First-principles data

NiRhSc2 (P4/mmm) / PBEsol (remark: without LO-TO splitting) / highest optical phonon frequency at Γ: 309 cm-1
Sn3Fe4 (I4/mmm) / r2SCAN (remark: without LO-TO splitting) / highest optical phonon frequency at Γ: 240 cm-1